Calculated properties

optB88-vdW//r2SCAN+rVV10 gives the reaction [C6H5N]H* + Hf(NMe2)4 → [C6H5N]Hf(NMe2)3* + HNMe2 (Hf(NMe2)4 = tetrakis(dimethylamido)hafnium) at a full inhibitor layer of aniline (bound by aniline → C6H6N* + ½ H2; 3.9 per nm²), less one molecule per cell, on Mo(110), with half a layer of O in threefold hollows (2×1) (1.82 nm² cell) (remark: not checked against measurements) a reaction energy from the separated reactants to the adsorbed products of 0.62 eV and a reaction energy including product desorption, relative to the separated reactants of 0.93 eV.

rev-vdW-DF2//r2SCAN+rVV10 gives the reaction O-H* + MoO2Cl2 → O-MoO2Cl* + HCl at a full inhibitor layer of bis(dimethylamino)dimethylsilane (bound by SiMe2(NMe2)2 + H* → SiC4H12N* + C2H7N; 1.7 per nm²) on amorphous HfO2 with 6.7 OH per nm² (1.19 nm² cell) (remark: not checked against measurements; a structure isn't fully relaxed; one patch of a glass that a learned potential made) a reaction energy from the separated reactants to the adsorbed products of -0.67 eV.

r2SCAN+rVV10 gives the reaction [C2H6N]* + Mo(CO)6 → [C2H6N]Mo(CO)5* + CO at a full inhibitor layer of bis(dimethylamino)dimethylsilane (bound by SiMe2(NMe2)2 → SiC4H12N* + C2H6N*; 1.1 per nm²) on clean TiN(100) (1.78 nm² cell) (remark: not checked against measurements; other bonds change too) a reaction energy from the separated reactants to the adsorbed products of -0.52 eV and a reaction energy including product desorption, relative to the separated reactants of 0.66 eV.

rev-vdW-DF2//r2SCAN+rVV10 predicts that the reaction Ru(tmm)(CO)3 → Ru(tmm)(CO)2* + CO (Ru(tmm)(CO)3 = tricarbonyl(trimethylenemethane)ruthenium) on alpha-cristobalite SiO2(101) with 4.9 surface OCH3 sites/nm² (1.63 nm² cell) (remark: not checked against measurements) has a reaction energy from the separated reactants to the adsorbed products of 1.19 eV, a reaction energy including product desorption, relative to the separated reactants of 1.29 eV and an E_des of the gaseous product of 0.10 eV.

r2SCAN+rVV10 predicts that the reaction O-H* + RuO4 → O-RuO3(OH)* on a-Al2O3 (7.2 OH/nm²) (1.11 nm² cell) (remark: not checked against measurements; one patch of a glass that a learned potential made; the slab has a lower form) has a reaction energy from the separated reactants to the adsorbed products of -0.37 eV.

r2SCAN+rVV10 gives the reaction O-H* + Ru(tmm)(CO)3 → O-Ru(CO)3(tmm·H)* (Ru(tmm)(CO)3 = tricarbonyl(trimethylenemethane)ruthenium) at a full inhibitor layer of aniline (bound by aniline + OH* → C6H6N* + H2O; 3.6 per nm²), less one molecule per cell, on wurtzite CoO(0001) with 5.7 bridging OH per nm² (a model of cobalt's native oxide) (1.40 nm² cell) (remark: not checked against measurements; other bonds change too) a reaction energy from the separated reactants to the adsorbed products of -0.09 eV.

r2SCAN+rVV10 gives the reaction Mo(cht)(CO)2* + H2 → Mo(cht)(CO)(H2)* + CO on amorphous MoO3 with 4.1 OH per nm² (a model of molybdenum's native oxide), carrying the product of Mo(cht)(CO)3 → Mo(cht)(CO)2* + CO (1.46 nm² cell) (remark: not checked against measurements; one patch of a glass that a learned potential made; the precursor's own reaction is doubtful) a reaction energy including product desorption, relative to the separated reactants of 0.98 eV.

r2SCAN+rVV10 gives the reaction [C2H3O2]* + Ru(PhEt)(Et-chd) → [C2H3O2]Ru(PhEt)* + Et-chd (Ru(PhEt)(Et-chd) = (1-ethyl-1,4-cyclohexadiene)(ethylbenzene)ruthenium) at a full inhibitor layer of acetic acid (bound by AcOH → C2H3O2* + ½ H2; 6.7 per nm²) on Cu(111) (clean surface) (1.48 nm² cell) (remark: not checked against measurements) a reaction energy including product desorption, relative to the separated reactants of 1.54 eV.

optB88-vdW//r2SCAN+rVV10 gives the reaction Mo(cht)(CO)3 → MoC10H8O3* (in which its C bonds to the surface's N; Mo(cht)(CO)3 = tricarbonyl(cycloheptatriene)molybdenum) on bare cubic TaN(100), distorted (1.54 nm² cell) (remark: not checked against measurements; a structure isn't fully relaxed; its electronic state is in doubt; the ideal slab's distortion is peculiar to this cell) a reaction energy with the products still adsorbed and the surface annealed, referenced to the separated reactants of -3.13 eV.

rev-vdW-DF2//r2SCAN+rVV10 predicts that the reaction MoOF4 → MoF4* + O* at a full inhibitor layer of butanethiol (bound by BuSH → C4H9S* + ½ H2; 6.1 per nm²) on W(110) (clean surface) (1.48 nm² cell) (remark: not checked against measurements; the inhibitors move aside, over an unknown barrier) has a reaction energy from the separated reactants to the adsorbed products of -1.53 eV.

optB88-vdW//r2SCAN+rVV10 predicts that the reaction N-H* + HfCp(NMe2)3 → N-Hf(C5H5)(NMe2)2* + HNMe2 (HfCp(NMe2)3 = (cyclopentadienyl)tris(dimethylamido)hafnium) on amorphous Si3N4 with 4.3 NH2 and 4.3 NH per nm² (1.16 nm² cell) (remark: not checked against measurements; its edge-sharing tetrahedra may be unusually reactive; one patch of a glass that a learned potential made; the slab has a lower form) has a reaction energy from the separated reactants to the adsorbed products of -1.11 eV, a reaction energy including product desorption, relative to the separated reactants of -0.96 eV and an E_des of the gaseous product of 0.15 eV.

rev-vdW-DF2//r2SCAN+rVV10 gives the reaction MoO2Cl2 → MoO2Cl* + Cl* at a full inhibitor layer of (dimethylamino)trimethylsilane (bound by SiMe3(NMe2) + H* → SiC3H9* + C2H7N; 2.8 per nm²) on hydroxylated w-ZnO(0001) with 5.6 bridging OH nm⁻² (1.44 nm² cell) (remark: not checked against measurements; a product has no bond to the surface, and might desorb; a surface atom is drawn up, over an unknown barrier; the polar slab has an unscreened field) a reaction energy from the separated reactants to the adsorbed products of -0.50 eV.

r2SCAN+rVV10 predicts that the reaction RuCp2 → C10H9Ru* + H* (by C-H scission; RuCp2 = bis(cyclopentadienyl)ruthenium) on H-covered Ru(0001) (1 ML, fcc sites) (1.01 nm² cell) (remark: not checked against measurements) has a reaction energy with the products still adsorbed and the surface annealed, referenced to the separated reactants of 0.55 eV.

optB88-vdW//r2SCAN+rVV10 predicts that the reaction RuO4 → RuO3* + O* on Rh(111) (clean surface) (0.99 nm² cell) (remark: not checked against measurements; its electronic state is in doubt; r2SCAN+rVV10's magnetism here may be an artefact) has a reaction energy with the products still adsorbed and the surface annealed, referenced to the separated reactants of -3.60 eV.

HSE06-D3(BJ)//r2SCAN+rVV10 predicts that the reaction Si-H* + Ru(tmm)(CO)3 → Si-Ru(CO)3(tmm·H)* (Ru(tmm)(CO)3 = tricarbonyl(trimethylenemethane)ruthenium) on H-terminated Si(100)-(2×1), one H per surface dimer atom (1.18 nm² cell) (remark: not checked against measurements) has a reaction energy with the products still adsorbed and the surface annealed, referenced to the separated reactants of -1.73 eV.

HSE06-D3(BJ)//r2SCAN+rVV10 gives the reaction Mo(NMe2)3* + H2 → MoH(NMe2)2* + HNMe2 (with further changes of bonds) on hydroxylated monoclinic ZrO2(-111), with 4.5 bridging OH per nm², carrying the product of O-H* + Mo(NMe2)4 → O-Mo(NMe2)3* + HNMe2 (1.33 nm² cell) (remark: not checked against measurements; other bonds change too; the precursor's own reaction is doubtful) a reaction energy including product desorption, relative to the separated reactants of 0.77 eV.

HSE06-D3(BJ)//r2SCAN+rVV10 predicts that the reaction O-H* + Ru(PhEt)(Et-chd) → O-Ru(Et-chd)(PhEt·H)* (Ru(PhEt)(Et-chd) = (1-ethyl-1,4-cyclohexadiene)(ethylbenzene)ruthenium) on a-InGaZnO4 (6.9 OH/nm²) (1.16 nm² cell) (remark: not checked against measurements; one patch of a glass that a learned potential made; the slab has a lower form) has a reaction energy from the separated reactants to the adsorbed products of -0.47 eV.

r2SCAN+rVV10 predicts that the reaction C4H7O* → C3H7* + CO* at a full inhibitor layer of butanal (bound by butanal → C4H7O* + ½ H2; 5.4 per nm²) on Pt(111) (clean surface) (1.67 nm² cell) (remark: this method missed its lab check on layers' densities and losses; other bonds change too; the products may lie far above their lowest places; the reference surface relaxed to a lower form) has a reaction energy excluding product desorption of -0.08 eV.

optB88-vdW//r2SCAN+rVV10 gives the reaction [C5H7O2]* + HfCl4 → Cl* + [C5H7O2]HfCl3* at a full inhibitor layer of acetylacetone (enol) (bound by Hacac + OH* → C5H7O2* + H2O; 2.8 per nm²), less one molecule per cell, on Cu2O(100) surface bearing 5.6 bridging OH groups per nm², representing the native oxide of copper (1.43 nm² cell) (remark: not checked against measurements; in the adsorbed product the ligand only bridges to the surface) a reaction energy from the separated reactants to the adsorbed products of -1.34 eV.